We ran r²SCAN+rVV10 on N2OTi2 in C2/m and found that its formation energy per atom is -2.18 eV per atom.
When N2SnZn in R-3m is calculated with DFT (PBEsol), the formation energy per atom is 0.18 eV per atom.